Computed values

r2SCAN + spin-orbit coupling gives KLu(SO4)2 [R-3] an energy separation of the spin-split valence bands of 0.00 meV, a k-linear spin-splitting coefficient of the valence band of 0.00 eV Å, a CB spin splitting of 0.00 meV and a coefficient α of the linear-in-k spin splitting in the conduction band of 0.00 eV Å.